Computed values

r²SCAN+D3(BJ) gives ThRu2B2 (Fddd) a D(E) averaged from about 0.4 eV below to about 0.4 eV above EF of 0.319 states/eV per atom.